DFT results

Formula, Space group, System, Theory, Average DOS within approximately ±0.4 eV of the Fermi level [states/eV per atom]
ordered NiP0.5As0.5, No. 38, +4.5% uniaxial deformation along [010], DFT-LDA, 0.570